chalcopyrite GaCuSe2, neutral missing Cu atom, simulation box of 32 atoms
functional: PBE
mean radial shift ⟨Δr⟩ of the defect's first neighbours (negative if inward): -0.104 Å
max. displacement of host atoms: 0.111 Å

Ru3Pt intermetallic (space group Imm2), (100) face, 8.1 Å thick
functional: PBE
WF: 4.8 eV

GaCuGe2O6 (space group R3)
functional: r2SCAN+SOC
density of states within about 0.4 eV of the Fermi energy: 0.087 states/eV per atom

tantalum niobium boride TaNbB2 (space group Amm2), (010) face, 8.2 Å thick
functional: PBEsol
WF: 4.2 eV

magnesium zinc oxide MgZnO2 (space group R3m), (11-20) face, 6.5 Å thick
functional: HSE06@PBE
valence band maximum below the vacuum level: 7.1 eV

antifluorite Li2Se (space group Fm-3m), (111) surface, 13.7 Å film
functional: PBE+D3
specific surface energy: 0.5 J/m²

Sr3La4 (space group Cm)
functional: PET-OMAD-S (machine-learned potential)
mean atomic volume: 40 Å³/atom

hafnium telluride HfTe2 (space group P-3m1), nanosheet, 2L
functional: PBE+D3(BJ)
density of states within about 0.2 eV of the Fermi energy: 0.271 states/eV per atom

HfSSe (space group C2/m), nanosheet, 2L
functional: LDA
CBM depth below vacuum: 5.5 eV

monoclinic AgO(001), 10.7 Å thick
functional: r2SCAN
valence band maximum below the vacuum level: 5.9 eV

tantalum niobium nitride TaNbN2 (space group P-6m2), (11-20) face, 5.9 Å thick
functional: PBEsol
WF: 4.0 eV

tungsten oxide WO3 (space group P4/nmm), biaxially strained by -1% in the (001) plane
functional: PBEsol
a: 5.284 Å
length of lattice vector c: 3.956 Å
observed: unstrained WO3 (α (tetragonal), P4/nmm): a = 5.25, c = 3.915 Å (phase stable 720 to 900 C)

Al2Ga3AsSb4 (space group Imm2)
functional: r2SCAN
a: 4.293 Å
b-axis lattice constant: 4.298 Å
length of lattice vector c: 30.11 Å
density: 4.933 g/cc
mean nearest-neighbour (NN) spacing: 2.609 Å
minimum interatomic distance: 2.521 Å

WSiC2(11-20) (space group P3m1), 9.3 Å thick
functional: PET-OMat-S (machine-learned potential)
specific surface energy: 1.8 J/m²

LaNi2Si2, (100) film, about 8 Å thick (on the ordered crystal's own axes), with Y for the outermost La
functional: r2SCAN+rVV10
WF: 4.4 eV

GeSb2Se2Te2 (space group R3m)
functional: rVV10
remark: without LO-TO splitting
top zone-centre optical mode: 176 cm^-1